Computed values

r2SCAN meta-GGA run on Sc-doped polar orthorhombic ZrO2 (Pca2₁) with Sc on 6.25% of cation sites and charge-compensating vacancies on 1.56% of O sites, (111) film, ε_xx = ε_yy = +1%, single SQS cell (Zr30Sc2O63) (remark: not checked against measurements) finished: average clamped static dielectric constant = 27.1, film k value (static, out-of-plane, fixed strain) = 26.1, tr(ε_∞)/3 = 4.97, ε_a at fixed strain (static, long axis) = 22.1, κ along b (static, fixed strain) = 28.7, static k value along the polar c axis at fixed strain = 30.6
DFT (PBEsol) run on m-phase HfO2 with P21/c symmetry, at zero stress finished: average clamped static dielectric constant = 18.2, smallest eigenvalue of the static ε_r tensor at zero strain change = 14.9, intermediate principal clamped static permittivity ε^S = 18.8, ε_max^S (static, largest principal value) = 21.0
r2SCAN meta-GGA run on polar orthorhombic (Pca2_1) Hf0.5Zr0.5O2, Gd on 6.25% of cation sites, Sc on 6.25% of cation sites, compensating O vacancies on 3.12% of O sites, σ = 0, single SQS configuration, Hf14Zr14Gd2Sc2O62 (remark: the polar phase is strongly distorted) finished: average clamped static dielectric constant = 26.9, ε_a at fixed strain (static, long axis) = 21.3, κ along b (static, fixed strain) = 27.4, static k value along the polar c axis at fixed strain = 32.1
r2SCAN meta-GGA run on monoclinic P21/c ZrO2 with 3.12% cation-site Cd doping and 1.56% of O sites vacant for charge compensation, σ = 0, single SQS configuration, Zr31CdO63 finished: average clamped static dielectric constant = 19.9, smallest eigenvalue of the static ε_r tensor at zero strain change = 16.6, intermediate principal clamped static permittivity ε^S = 21.0, ε_max^S (static, largest principal value) = 22.2
HSE06 hybrid DFT run on tetragonal HfO2:C (P42/nmc, C at 3.12% of cations), σ = 0, single SQS configuration, Hf31CO64 (remark: the same calculation in r2SCAN+rVV10 missed its lab check; the tetragonal cell is distorted, and is tetragonal only on average) finished: average clamped static dielectric constant = 28.6, smallest eigenvalue of the static ε_r tensor at zero strain change = 18.9, intermediate principal clamped static permittivity ε^S = 30.6, ε_max^S (static, largest principal value) = 36.3
DFT (PBEsol) run on HfO2 (polar orthorhombic, No. 29) doped with La and Mo on 6.25% and 3.12% of the cation sites respectively, σ = 0, single SQS configuration, Hf29La2MoO64 finished: average clamped static dielectric constant = 25.2, ε_a at fixed strain (static, long axis) = 21.9, κ along b (static, fixed strain) = 28.3, static k value along the polar c axis at fixed strain = 25.6
r²SCAN+rVV10 run on Sc/Ta co-substituted HfO2 (monoclinic, P21/c) with cation fractions of 3.12% and 3.12%, respectively, σ = 0, single SQS configuration, Hf30ScTaO64 finished: average clamped static dielectric constant = 17.6, smallest eigenvalue of the static ε_r tensor at zero strain change = 14.3, intermediate principal clamped static permittivity ε^S = 18.3, ε_max^S (static, largest principal value) = 20.0
DFT-LDA run on tetragonal (P42/nmc) HfO2 co-doped with 6.25 at.% Al and 6.25 at.% Nb (cation basis), σ = 0, single SQS configuration, Hf28Al2Nb2O64 (remark: the same calculation in r2SCAN+rVV10 missed its lab check; the tetragonal cell is distorted, and is tetragonal only on average; the cell is held, and may deform if free; the atoms moved further after the cell was relaxed, which leaves some stress) finished: average clamped static dielectric constant = 33.1, smallest eigenvalue of the static ε_r tensor at zero strain change = 18.0, intermediate principal clamped static permittivity ε^S = 35.0, ε_max^S (static, largest principal value) = 46.2
r2SCAN meta-GGA run on tetragonal (P42/nmc) HfO2 with Si on 6.25% of the cation sites, clamped to the polar phase's (001) plane at -3% biaxial strain, in its own lowest orientation, one quasi-random Hf30Si2O64 cell (remark: the same calculation in r2SCAN+rVV10 missed its lab check; the tetragonal cell is distorted, and is tetragonal only on average) finished: average clamped static dielectric constant = 25.0, out-of-plane static dielectric constant at fixed strain, with the fourfold axis along the film normal = 18.8, smallest eigenvalue of the static ε_r tensor at zero strain change = 18.1, intermediate principal clamped static permittivity ε^S = 22.0, ε_max^S (static, largest principal value) = 34.9
r²SCAN+rVV10 run on t-phase (P42/nmc) ZrO2 with 12.5% Ge substitution on the cation sublattice in a clustered, adjacent-site configuration, supercell of Zr28Ge4O64, σ_ij = 0 for all components (remark: this method missed its lab check) finished: average clamped static dielectric constant = 36.4, smallest eigenvalue of the static ε_r tensor at zero strain change = 18.9, intermediate principal clamped static permittivity ε^S = 43.5, ε_max^S (static, largest principal value) = 46.9
r²SCAN+rVV10 run on tetragonal (P42/nmc) ZrO2 co-doped with La on 3.12% and Al on 3.12% of the cation sites, with compensating vacancies on 1.56% of the O sites, σ = 0, single SQS configuration, Zr30LaAlO63 (remark: this method missed its lab check) finished: average clamped static dielectric constant = 43.5, smallest eigenvalue of the static ε_r tensor at zero strain change = 21.3, intermediate principal clamped static permittivity ε^S = 48.7, ε_max^S (static, largest principal value) = 60.5
DFT (PBEsol) run on a (100) superlattice of rutile TiO2 and HfO2, 3 and 3 cation planes in turn, stress-free, space group P2, the ideal rutile cell's axes, single domain at 0 K and fixed strain (remark: the same calculation in r2SCAN+rVV10 missed its lab check; the cell is polar, so this may be a frozen ferroelectric's response; undoped rutile TiO2 comes out much too soft) finished: mean zero-frequency dielectric permittivity ε(0) = 38.2, out-of-plane ε_s = 38.0, a-axis static dielectric constant = 38.0, ε_b(0) = 44.2, static relative permittivity along the c axis = 32.6
r²SCAN+rVV10 run on tetragonal (P42/nmc) Hf0.5Zr0.5O2:Dy with Dy at a cation-site fraction of 18.8% and compensating V_O at an O-site fraction of 4.69%, σ = 0, single SQS configuration, Hf13Zr13Dy6O61 (remark: this method missed its lab check; the tetragonal cell is distorted, and is tetragonal only on average; nearer to cubic than to tetragonal) finished: average clamped static dielectric constant = 29.3, smallest eigenvalue of the static ε_r tensor at zero strain change = 26.2, intermediate principal clamped static permittivity ε^S = 27.3, ε_max^S (static, largest principal value) = 34.4
r²SCAN+rVV10 run on monoclinic P21/c HfO2 with 3.12% cation-site Mg doping and 1.56% of O sites vacant for charge compensation, σ = 0, single SQS configuration, Hf31MgO63 finished: average clamped static dielectric constant = 17.0, smallest eigenvalue of the static ε_r tensor at zero strain change = 14.1, intermediate principal clamped static permittivity ε^S = 17.7, ε_max^S (static, largest principal value) = 19.1
DFT-LDA run on tetragonal (P42/nmc) Hf0.5Zr0.5O2:Mg with Mg at a cation-site fraction of 3.12% and compensating V_O at an O-site fraction of 1.56%, Zr16Hf15MgO63 SQS supercell, one configuration, matched to the polar phase's (111) plane at +3% biaxial strain, own lowest-energy orientation (remark: the same calculation in r2SCAN+rVV10 missed its lab check; the tetragonal cell is distorted, and is tetragonal only on average) finished: average clamped static dielectric constant = 28.5, static permittivity normal to the film at fixed strain, with its fourfold axis at about 55° to the film's normal = 23.5, smallest eigenvalue of the static ε_r tensor at zero strain change = 20.5, intermediate principal clamped static permittivity ε^S = 29.1, ε_max^S (static, largest principal value) = 36.0
DFT-LDA run on Ti-doped polar orthorhombic Hf0.5Zr0.5O2 (Pca2₁) with Ti on 6.25% of cation sites, (111) film, ε_xx = ε_yy = +3%, single SQS cell (Hf15Zr15Ti2O64) (remark: not checked against measurements; linear only in small fields) finished: average clamped static dielectric constant = 31.9, film k value (static, out-of-plane, fixed strain) = 30.8, ε_a at fixed strain (static, long axis) = 24.4, κ along b (static, fixed strain) = 35.3, static k value along the polar c axis at fixed strain = 36.1